formula & symmetry & system & method & remark & result \\
\hline
zinc-blende GaAs & F-43m & Pd on Ga's site, charge 0, spin 3/2, about Td symmetry, nucleus: Ga with 4 As at 2.45 Å, 6.92 Å from the atom with the most spin, mean of 12 alike & PBEsol on HSE06 geometries & the ground state is unsure & spin density integrated over the atom's Voronoi cell 0.002 electrons \\
a single Ni adatom on Pt(100) & - & - & transition-state theory on RPBE with r²SCAN+rVV10's prefactor & the same calculation in r2SCAN+rVV10 missed its lab check on barriers & surface-diffusion hop rate per path, lowest-barrier direction, 25 °C 0.0023 s⁻¹; surface-diffusion hop rate per path, lowest-barrier direction, 100 °C 2.6 s⁻¹; surface-diffusion hop rate per path, lowest-barrier direction, 250 °C 8200 s⁻¹; surface-diffusion hop rate per path, lowest-barrier direction, 400 °C 700000 s⁻¹ \\
monoclinic hafnium oxide & - & vacancy on the oxygen sublattice neighboring a magnesium dopant on a hafnium site, O site type: 3 × Hf at mean 2.08 Å, spin polarization 1 μB at q = +1 and 0 μB at q = 0 & HISS & one charge is never the lowest (negative U); the host also self-traps holes; such values missed their lab check & vertical excitation energy from the VBM to the defect level, initial charge state +1 2.95 eV \\
amorphous InZnO_x (In/Zn = 5/1) & - & O atom (bonded to 3 In at 2.05 to 2.06 Å), sample 5, generated by quenching, no defect introduced & LAK on r²SCAN geometries & such values missed their lab check; a learned potential made the glass & ¹⁷O QCC (C_Q) 4.86 MHz \\
(CH3)3CNH2 adsorbed on Ru(0001) precovered with 7.9 CO per nm² & - & 1.02 nm² cell & r²SCAN+rVV10//rev-vdW-DF2 & the same calculation in rev-vdW-DF2 missed its lab check on clean surfaces & adsorption energy, with more negative values meaning stronger binding -2.16 eV; adsorption energy relative to that on the clean surface (positive = destabilized) -0.51 eV \\
silicon & - & sulfur substitutional neighboring a gold substitutional, charge +1, spin 1, about C3v symmetry, nucleus: Si with 4 Si at 2.35 to 2.36 Å, 7.7 Å from the atom with the most spin, mean of 6 alike & DD-PBE0 on HSE06 geometries & the ground state is unsure & spin density integrated over the atom's Voronoi cell 0.016 electrons \\
H interstitial near the amorphous La$_2$O$_3$/amorphous SiO$_2$ interface & - & d = 2.8 Å from interface 1 into a-La$_2$O$_3$, first shell: 1 La / 1 O (charge +1), 4 La (charge -1) & HSE & one site in one model; not converged with the cell's size; its depth differs with its charge; this method missed its lab check; includes rebonding & mass-weighted displacement ΔQ between charge states +1 and -1 17.0 amu^½ Å \\
4H-silicon carbide & - & vacancy on the carbon sublattice neighboring a gallium dopant on a silicon site, 4H polytype, charge 0, spin 1/2, on the hexagonal site of Si and the quasi-cubic site of C, about Cs symmetry, nucleus: Si with 4 C at 1.88 to 1.89 Å, 3.03 Å from the atom with the most spin, mean of 2 alike & HSE & - & spin density integrated over the atom's Voronoi cell 0.018 electrons; site-projected net spin of s character (PAW sphere) 0.003 electrons; p-projected spin magnetization within the atom's PAW sphere 0.007 electrons; d-orbital spin population in the atom's PAW sphere 0.002 electrons \\
B+Y co-substituted AlN in the zinc blende structure (cation site fractions: B 4.17%, Y 4.17%) & - & relaxed lattice parameters and positions (zero stress), one Al$_{44}$B$_2$Y$_2$N$_{48}$ SQS, no configurational averaging & r²SCAN+rVV10 & - & effective coordination number of N 3.8; average bond distance of N to its bonded neighbors 1.880 Å \\
Mg substituting for Rh at the Σ5 (310)[001] symmetric tilt grain boundary in CsCl-type RhAl & - & most stable site, one solute atom per 0.84 nm² & r²SCAN & - & shortest Mg-Rh distance from the solute 2.43 Å; shortest Mg-Al distance from the solute 2.69 Å; Voronoi volume of the Mg solute 15.9 Å^3 \\
gaseous Mo(C6H6)(CO)2 & - & name: (benzene)dicarbonylmolybdenum & binary-encounter-Bethe (BEB) theory on Hartree-Fock orbitals with an ωB97M-V threshold & not checked against measurements & total electron-impact ionization cross section Q$_{ion}$(8 eV) 0.517 Å²; total electron-impact ionization cross section Q$_{ion}$(10 eV) 1.93 Å² \\
titanium trialuminide & #139 & site-exchange disorder, D0₂₂, long-range order parameter S = 0.00 (S = 1 fully ordered, S = 0 random), ferromagnetic starting moments & GGA-PBEsol & a cell changed shape, which a film might not allow; relaxed without spin & shortest Ti–Ti distance 2.72 Å; shortest Ti–Al distance 2.69 Å; shortest Al–Al distance 2.69 Å \\
amorphous In-Ga oxide (In:Ga = 1:2) & - & O atom (bonded to 1 In and 2 Ga; 2.55 Å from the defect) at an O vacancy holding one H (charge -1; as H on metal; the missing O was bonded to 3 Ga; nearest metals Ga at 1.6 Å, Ga at 2.1 Å, Ga at 2.9 Å, In at 3.1 Å and In at 3.4 Å) & LAK on r²SCAN geometries & such values missed their lab check; a learned potential made the glass; metals trap two of the electrons, and in HSE06 such forms are almost never as stable as charge +1; includes a lasting rearrangement of the glass & ¹⁷O QCC (C_Q) 5.23 MHz \\
hydroxylated (010)-oriented β-Ga$_2$O$_3$ surface with 5.8 × 10¹⁴ terminal and 5.8 × 10¹⁴ bridging OH per cm² & - & band of the bend of OH bonded to two Ga (mixed with the Ga-O stretch of OH bonded to Ga; the 6th highest in wavenumber of 6 such; 2 modes per cell), lateral cell size 1.4 nm² & rev-vdW-DF2 & not checked against measurements & IR band intensity per simulation cell (electric field along the surface normal) 7.2 km/mol \\
gaseous NbF4(NCO) & - & name: tetrafluoro(isocyanato)niobium & binary-encounter-Bethe (BEB) theory on G0W0 levels//ωB97X-D3(BJ) & not checked against measurements & ionization rate constant K$_{iz}$ for Maxwellian electrons at T$_e$ = 2 eV 5.4e-17 m³/s; ionization rate constant K$_{iz}$ for Maxwellian electrons at T$_e$ = 3 eV 7.7e-16 m³/s; ionization rate constant K$_{iz}$ for Maxwellian electrons at T$_e$ = 5 eV 7.8e-15 m³/s; ionization rate constant K$_{iz}$ for Maxwellian electrons at T$_e$ = 10 eV 5.8e-14 m³/s \\
AlH(CH$_3$)$_2$ adsorbate on the Al$_3$Sc(111) slab with mixed Al–Sc termination and a pre-existing I adlayer of 5.2 atoms/nm² & - & simulation cell of 1.16 nm² in the surface plane & rev-vdW-DF2 & an adsorbed state may be short-lived & minimum bond length from adsorbed-species aluminum to surface scandium 3.41 Å; minimum bond length from adsorbed-species hydrogen to surface scandium 2.12 Å; longest Al–C bond in the adsorbed species 1.97 Å; intra-adsorbate Al–H bond length 1.81 Å \\
hydroxylated MgO(111) surface (13.1 bridging OH per nm²) after adsorption of 2.2 HCl per nm² & - & lateral cell area of 0.92 nm² & r²SCAN+rVV10 & from a provisional projection & baseline mean ICOHP per surviving O–Mg back bond, prior to modification, surface O that goes on to bond 1 added H -1.52 eV; final-state average ICOHP of the unbroken back bonds to Mg of surface O atoms having 1 added H neighbours -0.82 eV \\
AlGa$_3$P$_4$ & #215 & iron dopant on a gallium site, ordered alloy, chemical potentials referenced to the elemental phases & HSE & a hybrid suits this metal reservoir poorly; not checked against measurements & formation energy with the Fermi level at midgap 0.95 eV; stable charge state q at midgap E$_F$ -1 e; energy of formation for net charge 0 with the electron chemical potential at the VBM 1.32 eV; energy of formation for net charge -1 with the electron chemical potential at the VBM 2.09 eV \\
NbSi2 & P6222 & Ni on Nb's site & r²SCAN & not checked against measurements & Ni impurity formation energy, referenced to bulk Ni and bulk Nb 2.66 eV \\
O vacancy with one H inside, in amorphous InHfO (cation ratio In:Hf = 5:1) & - & mean across sites & HISS & a learned potential made the glass; not checked against measurements; leaves out levels buried in the valence band, so may be too shallow; some of its traps are shallow in r2SCAN, and may ionise in a larger cell & filled KS defect level referenced to the conduction-band minimum, charge -1 -1.17 eV \\
Nb3B4 & Immm & - & GGA-PBEsol & not checked against measurements & ħ²ω_p² (Drude, E ∥ a) 39.5 eV²; square of the intraband plasma energy along the b axis 32.5 eV²; (ħω_p,c)² 29.7 eV² \\
hexagonal lanthanum oxide & #164 & strontium dopant on a lanthanum site neighboring a nitrogen dopant on an oxygen site, charge +3, spin 1/2, on the O site with 4 La at a mean 2.39 Å, about C1 symmetry, nucleus: La with 6 O at 2.34 to 2.64 Å and 1 N at 3.29 Å, 3.29 Å from the atom with the most spin & PBEsol on HSE06 geometries & - & spin density integrated over the atom's Voronoi cell 0.006 electrons \\
bare Al(111) & - & N atom (bonded to 2 C and Hf, and to Al of the surface) of intact adsorbed HfCp(NMe2)3, coverage 0.91 per nm² & r²SCAN on r²SCAN+rVV10 geometries & - & Bader charge on N in the ground state -1.43 e \\
thermal atomic layer deposition of CoSi$_2$ from sequential pulses of Co(acac)2 and SiH$_2$I$_2$ on the Si-terminated CoSi$_2$(111) surface & - & doses: 10 Pa for 2 s then 100 Pa for 10 s, with 5 s purges, acac: acetylacetonate & a mean-field microkinetic model on r²SCAN+rVV10//rev-vdW-DF2 (worse than guessing on published processes) & this model missed its lab check; growth from the precursor alone may be false; the model has no sink for the precursor's carbon, so any that stays limits growth; the precursor may be bound too weakly, as this method favours another spin; saturation is unsure, as dense layers rebuild the surface; no growth of CoSi2, with solid C favoured; that may be false, as this functional puts deposition too far uphill & net Si deposition per ALD cycle at 300 °C 0.028 atoms/nm² \\
gallium nitride & - & sulfur dopant on a nitrogen site neighboring a phosphorus dopant on a nitrogen site, charge +1, atom: Ga with 2 N at 1.89 Å, 1 P at 2.18 Å and 1 S at 2.25 Å, 2.2 Å from the defect & PBEsol ΔSCF on r²SCAN geometries & such values missed their lab check, which had only other elements & Ga 2p core-level shift (CLS) referenced to the ideal bulk crystal 0.54 eV \\
Zn$_{0.67}$Mg$_{0.33}$O in the NaCl (B1) structure with 12.5% yttrium on the metal sites and compensating metal vacancies on 6.25% of them & - & relaxed lattice parameters and positions (zero stress), one Zn$_{23}$Mg$_{16}$Y$_6$O$_{48}$ SQS, no configurational averaging & r²SCAN+rVV10 & this method missed its lab check & total energy relative to the wurtzite structure -63.2 meV per formula unit \\
chlorine-modified α-Al$_2$O$_3$(1$\bar{1}$02) (1.6 O/nm² of the bare surface replaced, each by 2 Cl) & - & lateral cell area of 1.22 nm² & r²SCAN+rVV10 & a rebuilt layer, which a real surface needn't reach & number of broken back bonds per cell 3 \\
In-Ga-Zn oxide (amorphous, 1:2:1 metal atomic ratio) & - & Ga atom (bonded to 4 O at 1.83 to 1.85 Å), sample 5, generated by quenching, no defect introduced & r²SCAN with semicore states & such values missed their lab check; a learned potential made the glass; the sign means little, as η is near 1 & gallium-71 quadrupolar coupling C_Q 13.1 MHz \\
vacancy-compensated, anion-doped Pca2₁ Hf$_{0.5}$Zr$_{0.5}$O$_2$ with N on 3.12% of anion sites and 1.56% of O sites empty & - & 0% biaxially strained (111) film, disorder represented by a single Hf$_{16}$Zr$_{16}$O$_{61}$N$_2$ SQS, concerted polarization flip via Pbcm as the oxygens pass between cations from one side of their plane to the other & DFT-LDA & not checked against measurements & energy barrier for polarization reversal 166.1 meV per formula unit; relative energy of the reversed state (initial state = 0, dopants not redistributed) 16.9 meV per formula unit; c-axis spontaneous polarization, half the polarization change on switching 67.1 μC/cm2 \\
amorphous InGaO_x (In/Ga = 2/1) & - & In atom (bonded to 6 O at 2.13 to 2.25 Å) (the higher in coupling of 2 such), sample 4, generated by quenching, no defect introduced & r²SCAN with semicore states & such values missed their lab check, which had only other elements; a learned potential made the glass; the sign means little, as η is near 1 & C_Q(¹¹⁵In) -76 MHz \\
Rh(EtCp)(chd) adsorbed on Rh(211) precovered with 7.3 CO per nm² & - & 1.78 nm² cell, chd: 1,3-cyclohexadiene & rev-vdW-DF2 & - & minimum Rh-Rh bond length between adsorbate and surface 2.62 Å; minimum bond length from adsorbed-species carbon to surface rhodium 2.16 Å; length of the longest C-C bond within the adsorbed species 1.54 Å; longest Rh–C bond in the adsorbed species 2.53 Å \\
amorphous SiO2 with 2.1 OSiMe3 and 2.1 OH per nm² & - & F atom (in C2HF3O2; bonded to C; one of 3 alike) of reacted CF3COOH (turned into C3H4F3O2 (with CH3 from the slab, on Si)), coverage 0.69 per nm² & r²SCAN+rVV10 & one small patch, and a learned potential made the glass; the surface is metastable, as it has a lower form; other products may be lower & r(F-C) 1.34 Å; z coordinate relative to the highest non-hydrogen atom of the slab without adsorbate 2.1 Å \\